First-principles data

Nb2AlC MAX phase (P6_3/mmc, hexagonal), Pd(Nb) center, 1-in-16 replacement | r2SCAN+SOC | substitution energy: 2.14 eV
La4CuO7 (C2/m, monoclinic), Ba(La) center (8-fold site), 1-in-12 replacement | DFT-PBEsol | substitution energy: 3.25 eV